DFT results

Within CCSD(T)//ωB97X-D3(BJ), bond scission in a free Ir(OAc) molecule yielding Ir and OAc (remark: not checked against measurements; a ground state's spin is unsure) is found to have a 0 K bond dissociation energy of 3.19 eV.
Within transition-state theory on optB88-vdW//r²SCAN+rVV10, the reaction O-H* + Hf(NEtMe)4 → O-Hf(NEtMe)3* + HNEtMe (Hf(NEtMe)4 = tetrakis(ethylmethylamido)hafnium) on amorphous Si2N2O with 1.7 NH2, 3.4 OH and 3.4 NH per nm² (1.18 nm² cell, gas at 10 Pa) (remark: r2SCAN+rVV10 missed its lab check on sticking probabilities; an upper limit; its edge-sharing tetrahedra may be unusually reactive; no saddle was found; one patch of a glass that a learned potential made; the slab has a lower form) is found to have a log10 of the reactive sticking probability at 250 °C of 0.0.
the SiF + rearranged SiH$_3$O⁺ + 2e⁻ channel in the electron ionization of gas-phase SiF(OSiH$_3$) was studied in ωB97M-V//ωB97X-D3(BJ) (remark: not checked against measurements), where its thermochemical threshold at 0 K equals 11.85 eV.
An O atom (neighbours Ga at 1.85 Å (which has 3 O), In at 2.07 Å (6 O), In at 2.08 Å (5 O); 2.69 Å from the defect) at an O vacancy holding one H (charge +1; as H on metal; the missing O was bonded to 2 Ga and 1 Zn; nearest metals Ga at 1.8 Å, Zn at 2.0 Å, Ga at 2.8 Å, In at 2.9 Å and In at 3.4 Å) in amorphous InGaZnO4 was studied in LAK on r²SCAN geometries (remark: such values missed their lab check; a learned potential made the glass; includes a lasting rearrangement of the glass), where its C_Q (e²qQ/h) of ¹⁷O equals 4.64 MHz and its asymmetry η$_Q$ of the quadrupole coupling tensor equals 0.20.
Tetrakis(dimethylamido)hafnium adsorbed on a full inhibitor layer of acetic acid (bound by AcOH + OH* → C2H3O2* + H2O; 4.5 per nm²), less one molecule per cell, on hydroxylated m-ZrO$_2$($\bar{1}$11) with 4.5 × 10¹⁴ bridging OH/cm² (1.33 nm² surface unit cell) was studied in optB88-vdW//r²SCAN+rVV10 (remark: not checked against measurements), where its adsorption energy for molecular (undissociated) adsorption, negative if favorable equals -1.24 eV.
the gas-phase reaction MoO2(NMe2)2 → MoO2(NMe2) + NMe2 was studied in a collision-limit estimate on PBE0-D3(BJ) (remark: not checked against measurements), where its upper-limit estimate of log10(k$_∞$ / s⁻¹) at T = 200 °C equals -15.1, its upper-limit estimate of log10(k$_∞$ / s⁻¹) at T = 300 °C equals -8.9 and its upper-limit estimate of log10(k$_∞$ / s⁻¹) at T = 400 °C equals -4.6.
The reaction Hf(NMe2)4 → Hf(NMe2)3* + NMe2* (dissociative adsorption) on clean GaN(10$\bar{1}$0) (surface cell area 0.99 nm²) was studied in ωB97M-V//r²SCAN+rVV10 (remark: r2SCAN+rVV10 missed its lab check on barriers; a higher saddle may lie on the way; crowded by its periodic images; other bonds change too), where its activation energy with respect to the adsorbed reactant equals 0.52 eV, its ΔE$_{TS}$ with reactants at infinite separation as reference equals -4.56 eV and its barrier for the reverse reaction equals 0.08 eV.
Within r²SCAN molecular dynamics, one impact of a neutral 25 eV Ar atom on fluorinated m-HfO$_2$($\bar{1}$11) slab with F coverage of 18.3 nm⁻² (incident along the normal, aimed at a point 0.1 Å from the highest atom, which is F, on a line that passes 0.08 Å from F 1.8 Å above the top and 0.69 Å from Hf at the top, slab at 0 K) (remark: the total energy wasn't well conserved; one trajectory, not a mean) is found to have a highest recoil energy among the slab's oxygen atoms of 0.57 eV, a highest recoil energy among the slab's hafnium atoms of 5.40 eV and a highest recoil energy among the slab's fluorine atoms of 13.26 eV.
Within scalar-relativistic CCSD(T), an isolated system of one neutral beryllium atom and one neutral magnesium atom (lowest electronic state found, classical scattering, repulsive part of the potential, vs. center-of-mass energy) (remark: not checked against measurements; less sure, as one determinant describes the pair poorly) is found to have a transport cross-section σ$_{tr}$ at E = 100 eV of 1.47 Å², a transport cross-section σ$_{tr}$ at E = 300 eV of 0.703 Å², a transport cross-section σ$_{tr}$ at E = 1000 eV of 0.245 Å² and a transport cross-section σ$_{tr}$ at E = 3000 eV of 0.0763 Å².
Within LDA on r²SCAN+rVV10 geometries, La in place of Zr paired with a vacancy of O at the 180° domain wall on (010) in polar orthorhombic (Pca21) ZrO2 (with the tetragonal pattern kept and the polar layers in register, charge +1, defect at (0, 0, 0) and (-0.25, -0.25, -0.25) of the non-polar parent's cell, 3-fold O site, one defect per 54 Å² of wall) (remark: not checked against measurements; the defect's form is only metastable; uncorrected for its images' field, which can attract the wall; the defect changes its form as the wall passes) is found to have an abs(ΔE) between the two domains of 0.292 eV.
the gas-phase reaction Si(nBu)(NMe2)3 → Si(NMe2)3 + nBu was studied in a collision-limit estimate on ωB97M(2)//PBE0-D3(BJ) (remark: not checked against measurements), where its upper-limit estimate of log10(k$_∞$ / s⁻¹) at T = 200 °C equals -20.4, its upper-limit estimate of log10(k$_∞$ / s⁻¹) at T = 300 °C equals -13.1 and its upper-limit estimate of log10(k$_∞$ / s⁻¹) at T = 400 °C equals -8.0.
Within r²SCAN+rVV10, HfCl$_4$ adsorbed on the clean p(2×2) Si$_{0.5}$Ge$_{0.5}$(100) surface with buckled dimers (undissociated, 0.82 molecules/nm²) (remark: one random arrangement of the alloy) is found to have a net charge of the adsorbed species by Bader partitioning of -0.30 e and a shift in the local vacuum level above the surface upon adsorption of 0.28 eV.
Within HSE06 on r²SCAN geometries, an O atom (neighbours Ga at 1.82 Å (which has 3 O), Ga at 1.99 Å (5 O), In at 2.18 Å (5 O); 5.64 Å from the defect) at an O vacancy holding one H (charge 0; as H on metal; the missing O was bonded to 1 In, 1 Ga and 2 Zn; nearest metals Zn at 1.7 Å, Zn at 1.9 Å, Ga at 2.2 Å, In at 2.4 Å and Ga at 3.5 Å) in amorphous In-Ga-Zn oxide (In:Ga:Zn = 1:4:1) (remark: not checked against measurements; a learned potential made the glass; this form is never the stable one in HSE06) is found to have a ¹⁷O isotropic hfcc of -45.9 MHz, a ¹⁷O hyperfine tensor eigenvalue closest to zero of -28.6 MHz, a principal ¹⁷O HFCC (middle in magnitude) of -29.0 MHz and a ¹⁷O hyperfine coupling A$_{zz}$ (largest-magnitude principal value) of -80.1 MHz.
An O atom (bonded to 1 Ga and 2 Zn; to 1 Ga and 3 Zn without the defect; 3.82 Å from the defect) at interstitial H (charge +1; as a hydroxyl; nearest metals Zn at 2.3 Å, Zn at 2.4 Å, Zn at 2.5 Å, Zn at 2.7 Å and Zn at 2.7 Å) in amorphous Ga-Zn-O with Ga:Zn = 1:5 was studied in LAK on r²SCAN geometries (remark: such values missed their lab check; a learned potential made the glass; includes a lasting rearrangement of the glass), where its C_Q (e²qQ/h) of ¹⁷O equals 4.32 MHz.
The reaction Si-O + H2S → Si-SH + H-O of one molecule with one Si-O bond in a-SiO$_2$ (transition state of the reaction at one 1.63 Å bond chosen for a low-energy saddle point, where the Si under attack has 4 O neighbours and the leaving O has 2 Si, its other bond lying at 117° to this one) was studied in r²SCAN+rVV10 (remark: a learned potential made the glass), where its Bader charge on Si at the site of attack equals 3.14 e, its atoms-in-molecules (AIM) net charge of the leaving oxygen equals -1.54 e, its Bader charge of the sulfur from the molecule equals -0.45 e and its Bader charge of the transferred hydrogen equals 0.48 e.
Within harmonic transition-state theory on optB88-vdW//rev-vdW-DF2, the reaction RhO(Cp)* → RhO* + (Cp)* on Rh(211) (remark: the same calculation in rev-vdW-DF2 missed its lab check on barriers; a bond is so stretched that an adsorbate may be little more than its pieces; the saddle has no imaginary mode on a rigid slab) is found to have a lg(k$_{fwd}$/s⁻¹) at 200 °C of 10.6, a lg(k$_{fwd}$/s⁻¹) at 300 °C of 11.1 and a lg(k$_{fwd}$/s⁻¹) at 400 °C of 11.4.
Within HSE06-D3(BJ)//r²SCAN+rVV10, the reaction La* + 3 Cl* + CH4(g) → La vacancy + LaCl2(CH3)(g) + HCl(g) at a top La atom (originally bonded to 8 Cl) on (10$\bar{1}$0) surface of LaCl$_3$ (surface unit cell of 1.96 nm²) (remark: r2SCAN+rVV10 missed its lab check on which materials etch) is found to have an overall ΔE per removed atom of 7.80 eV.
the gas-phase reaction AlH2(NEtMe) → AlH + HNEtMe was studied in transition-state theory on ωB97M-V//PBE0-D3(BJ) (remark: not checked against measurements; the program warned about an electronic state), where its common logarithm of the unimolecular rate coefficient in the high-pressure limit (s⁻¹), 200 °C equals -18.7, its common logarithm of the unimolecular rate coefficient in the high-pressure limit (s⁻¹), 300 °C equals -13.1 and its common logarithm of the unimolecular rate coefficient in the high-pressure limit (s⁻¹), 400 °C equals -9.2.
the fragmentation of gaseous AsClBr⁺ to AsCl⁺ and a neutral Br atom was studied in ωB97M-V//ωB97X-D3(BJ) (remark: not checked against measurements), where its fragmentation energy at 0 K equals 2.91 eV.
gaseous InBr3(NH2Me) was studied in PBE0-D3(BJ), where its In-Br bond distance, center to ligand equals 2.474 Å, its In-N bond distance, center to ligand equals 2.282 Å, its partial charge on the central In from IAO population analysis equals 0.78 e and its q$_{Bader}$(In), central atom equals 1.49 e.
SiMe4 adsorbed on bare rutile TiO2(110) (undissociated, 0.87 molecules/nm²) was studied in HSE06-D3//r²SCAN+rVV10 (remark: not checked against measurements; depends on the slab's thickness), where its ΔE$_{ads}$ (negative means binding) equals -0.98 eV.
the gas-phase dissociative ionization e⁻ + SeMe(CF3) → Se(CF3)⁺ + CH3 + 2 e⁻ was studied in ωB97M-V//ωB97X-D3(BJ) (remark: not checked against measurements), where its thermochemical threshold at 0 K equals 12.76 eV.
Within detailed balance with unit sticking on optB88-vdW//rev-vdW-DF2, chd adsorbed on Si-terminated C54-TiSi2(111) (chd: 1,3-cyclohexadiene) (remark: the same calculation in rev-vdW-DF2 missed its lab check on binding energies) is found to have a base-10 logarithm of the desorption rate constant in s⁻¹ at 200 °C of 9.7, a base-10 logarithm of the desorption rate constant in s⁻¹ at 300 °C of 11.1 and a base-10 logarithm of the desorption rate constant in s⁻¹ at 400 °C of 12.2.
an isolated system of one neutral selenium atom and one neutral molybdenum atom (lowest state identified, atoms colliding head-on, vs. initial relative kinetic energy) was studied in scalar-relativistic MP2 (remark: not checked against measurements; less sure, as one determinant describes the pair poorly), where its distance of closest approach at 100 eV equals 1.119 Å.